Within one-shot HSE06 on r2SCAN+rVV10 orbitals and geometries, a freestanding (111)-oriented monoclinic Hf$_{0.5}$Zr$_{0.5}$O$_{2}$ (P21/c) thin film with a thickness of 5 cation layers (hafnium planes alternating with zirconium planes, each surface having 4 oxygen atom(s) per 49 Å² cell replaced with 2 fluorine atoms apiece) (remark: this method missed its lab check; the k-mesh can miss a band edge) is found to have an ionisation energy (from the bulk band edge, mean of both faces) of 10.58 eV.